Calculations on interstitial C at the Si core of the basal 30° Shockley partial in SiC in P63mc (4H polytype, Burgers vector 1/3⟨1-100⟩, line along ⟨11-20⟩, glide plane (0001), core structure: glide set, with its core atoms paired along the line, one defect per 12.3 Å of line) with r2SCAN (remark: not checked against measurements) yield a transition level above the bulk valence band (+2/+1, at the core) of 0.61 eV, a transition level above the bulk valence band (+1/0, at the core) of 1.26 eV, a transition level above the bulk valence band (0/-1, at the core) of 1.78 eV, a transition level above the bulk valence band (+2/+1, in the bulk) of 0.63 eV, a transition level above the bulk valence band (+1/0, in the bulk) of 1.13 eV and a transition level above the bulk valence band (0/-1, in the bulk) of 2.22 eV.